First-principles data

Compound & Symmetry & System & Functional & Calculated LDA band gap [eV] \\
\hline
half-Heusler ZrRuSb & - & compare: mixture & LDA & 0.00 \\
Li$_2$CaF$_4$ & I4/mmm & compare: mixture & LDA & 7.07 \\
Ti3O4 & I4/mmm & compare: mixture & LDA & 0.00 \\
CsCuCd$_2$Te$_3$ & Ama2 & compare: mixture & LDA & 0.05 \\